According to PBEsol, KNa(NO₂)₂ (P-1) has a theoretical density of 2.05 g/cm3.

At the r2SCAN+rVV10 level, CsIn₂Sb₂ (I4/mmm) shows a magnetic moment per atom of 0.00 Bohr magnetons per atom.

At the G0W0 with spin-orbit coupling level, TlBiMo₂O₈ (Pccm) shows a calculated band gap of 3.72 eV.

At the r2SCAN level, Na2AgAs (Cmcm) shows a theoretical density of 4.19 g/cm3, a ΔE vs. competing phases of -56 meV atom⁻¹ and an atomization energy per atom of 2.45 eV per atom.

At the r2SCAN+D4 level, BiAl₂Te₂ (P-3m1) shows a theoretical density of 5.15 g/cm3 and a ΔE vs. competing phases of 28 meV atom⁻¹.

At the r2SCAN level, CaPd₃Ga₂ (P6/mmm) shows a theoretical density of 7.76 g/cm3, an atomization energy per atom of 4.15 eV per atom and a D(E_F) of 0.205 per eV per atom.

At the r2SCAN+rVV10 level, CaAs₂O₆ (P-31m) shows a cell volume per atom of 11.4 Å³ per atom.

At the r2SCAN+rVV10 level, NaLaSnI₃Br₃ (P3) shows a theoretical density of 4.39 g/cm3, a ΔE vs. competing phases of 68 meV atom⁻¹ and an atomization energy per atom of 3.40 eV per atom.

According to r2SCAN, BaPd₂P₄ (I4/mmm) has an E_f of -0.76 eV per atom.

According to r2SCAN+rVV10, La₂MgGe₂ (P4/mbm) has a cell volume per atom of 25.9 Å³ per atom.

According to the Bethe-Salpeter equation (on r2SCAN's bands, from G0W0's gap), AlAsO₄ (P3₁21) (gap: G0W0) has a calculated lowest dipole-allowed excitonic transition energy (using the G_0W_0 gap) of 7.20 eV.

At the r2SCAN+rVV10 level, NaZrNSe (Pmmn) shows a theoretical density of 4.64 g/cm3 and a ΔE vs. competing phases of -10 meV atom⁻¹.